Calculated properties

[DFT (PBEsol)] Ba2Sr4N3H3 [C2/m], (010) biaxial strain, ε∥ = +1.5%, ε⊥ = 0: electron band mass = 0.56 mₑ